First-principles data

At the PET-MAD-S 1.6 (machine-learned potential) level, BaAgZn6 (P4/mmm) shows a volume of 20.3 Å³/atom.
At the PET-OMat-S (machine-learned potential) level, Cu2ZnSnS2Se2 (P1) shows a volume of 22.0 Å³/atom.